DFT results

Task: estimate the optB88-vdW on rev-vdW-DF2 geometries result for an ordered monolayer of the phosphonic acid C12H27O3P (R-PO(OH)2 → RPO3H* + H*, R = dodecyl, H* on a surface anion) on bare monoclinic HfO2(-111) (4.58 molecules per nm², 2 per cell) (remark: this kind of calculation missed its lab check; such changes were mostly too negative; a proton has passed between the heads, so the equation gives their average form).
Answer: change in work function after coating, taken as the vacuum-level step with band bending neglected -1.31 eV